Computed values

When a (110)-oriented tetragonal intermetallic MgZr2Pt surface (P4mm, #99) (film thickness 7.0 Å) is calculated with HSE06, the workfunction is 3.79 eV.